Computed values

We ran r2SCAN+rVV10 on an M-phase (P21/c) HfO₂ (010) film with 6 layers of metal ions and vacuum on both sides (adsorbate: O as peroxide, atoms added per face per cell: 2, cell area: 26 Å²) (remark: not checked against measurements) and found that its cation interlayer distance d_1,2, counted from the surface and averaged over the two sides of the slab is 2.347 Å, its cation interlayer distance d_2,3, counted from the surface and averaged over the two sides of the slab is 2.634 Å and its cation interlayer distance d_3,4, counted from the surface and averaged over the two sides of the slab is 2.572 Å.
We ran r2SCAN+rVV10 on a substrate-free brookite-type TiO₂ film ((001) orientation, 6 cation layers) (HCl adsorbed on both surfaces at 2 per 50 Å² each, indexed to lattice parameters 9.2, 5.4 and 5.1 Å) (remark: not checked against measurements) and found that its cation interlayer distance d_1,2, counted from the surface and averaged over the two sides of the slab is 2.542 Å, its cation interlayer distance d_2,3, counted from the surface and averaged over the two sides of the slab is 2.572 Å and its cation interlayer distance d_3,4, counted from the surface and averaged over the two sides of the slab is 2.560 Å.
We ran r2SCAN+rVV10 on a polar o-phase (Pca21) Hf₀.₅Zr₀.₅O₂ (100) film with 6 layers of metal ions and vacuum on both sides (polar axis c, Hf and Zr in alternate planes, with 1 × (3 O replaced by 2 N) on each face per 26 Å² cell) (remark: not checked against measurements) and found that its interlayer spacing between cation layers 1 and 2 (numbered from the positively polarized surface) is 2.465 Å, its interlayer spacing between cation layers 2 and 3 (numbered from the positively polarized surface) is 2.593 Å, its interlayer spacing between cation layers 3 and 4 (numbered from the positively polarized surface) is 2.628 Å, its interlayer spacing between cation layers 4 and 5 (numbered from the positively polarized surface) is 2.596 Å and its interlayer spacing between cation layers 5 and 6 (numbered from the positively polarized surface) is 2.472 Å.
When a freestanding (100)-oriented film of GeO₂ in the α-PbO₂ structure (Pbcn, 6 cation layers thick) (4.3 x 5.3 x 4.8 Å reference cell for hkl, uncovered surfaces) is calculated with r2SCAN+rVV10 (remark: not checked against measurements), the cation interlayer distance d_1,2, counted from the surface and averaged over the two sides of the slab is 2.117 Å, the cation interlayer distance d_2,3, counted from the surface and averaged over the two sides of the slab is 2.148 Å and the cation interlayer distance d_3,4, counted from the surface and averaged over the two sides of the slab is 2.158 Å.
We ran r2SCAN+rVV10 on a free-standing (111) film of 5 cation layers cut from cubic (Fm-3m) ZrO2 (at +1.5% biaxial strain, bare, held to its symmetry) (remark: not checked against measurements; keeps its phase only while its symmetry is held) and found that its cation interlayer distance d_1,2, counted from the surface and averaged over the two sides of the slab is 2.836 Å and its cation interlayer distance d_2,3, counted from the surface and averaged over the two sides of the slab is 2.896 Å.
We ran r2SCAN+rVV10 on an isolated slab of 8 cation layers cleaved from bulk α-Al₂O₃ (corundum, R3̄c) along the (011̄2) plane (HF adsorbed on both surfaces at 2 per 24 Å² each, indexed to lattice parameters 4.8, 4.8 and 13.0 Å) (remark: not checked against measurements) and found that its cation interlayer distance d_1,2, counted from the surface and averaged over the two sides of the slab is 1.507 Å, its cation interlayer distance d_2,3, counted from the surface and averaged over the two sides of the slab is 2.029 Å, its cation interlayer distance d_3,4, counted from the surface and averaged over the two sides of the slab is 1.425 Å and its cation interlayer distance d_4,5, counted from the surface and averaged over the two sides of the slab is 2.055 Å.
When a free-standing (001) film of 8 cation layers cut from rutile (P42/mnm) SnO2 (bare) is calculated with r2SCAN+rVV10 (remark: not checked against measurements), the cation interlayer distance d_1,2, counted from the surface and averaged over the two sides of the slab is 1.255 Å, the cation interlayer distance d_2,3, counted from the surface and averaged over the two sides of the slab is 1.830 Å, the cation interlayer distance d_3,4, counted from the surface and averaged over the two sides of the slab is 1.453 Å and the cation interlayer distance d_4,5, counted from the surface and averaged over the two sides of the slab is 1.732 Å.
We ran r2SCAN+rVV10 on a free-standing (001) nanosheet of β-Ga₂O₃ (C2/m) containing 6 layers of cations (Miller indices referred to a 12.2 × 3.0 × 5.8 Å cell, 2×1 surface cell, 1 NH₃ adsorbed per 37 Å² cell on each surface) (remark: not checked against measurements) and found that its cation interlayer distance d_1,2, counted from the surface and averaged over the two sides of the slab is 2.723 Å, its cation interlayer distance d_2,3, counted from the surface and averaged over the two sides of the slab is 2.932 Å and its cation interlayer distance d_3,4, counted from the surface and averaged over the two sides of the slab is 2.710 Å.